First-principles data

Calculations on Nb5Pd [Cmmm, no. 65] with AM05 yield a density of states within about 0.2 eV of the Fermi level of 0.862 states/eV per atom.

With r2SCAN, we obtain for GePbSi2C3Sn [Cm, no. 8] a volume of 15.9 Å³ per atom.